First-principles data

| Formula | Symmetry | System | Functional | Remark | top zone-centre optical mode [cm^-1] |
|---|---|---|---|---|---|
| CuGaPCl | R3m | +4.5% uniaxial strain along [0001] | PET-MAD-S 1.6 (machine-learned potential) | without LO-TO splitting | 398 |